Calculated properties

[r2SCAN meta-GGA] Ca2Ga2Se2S3 (P-3m1, No. 164): formation energy = -1.49 eV/atom